Computed values

| formula | symmetry | functional | ΔE_f [eV atom⁻¹] |
|---|---|---|---|
| Hf3Si4AsTe | Cmcm | r2SCAN | -0.7 |
| cubic Co1 Re1 Ta2 | Fm-3m | r2SCAN | -0.3 |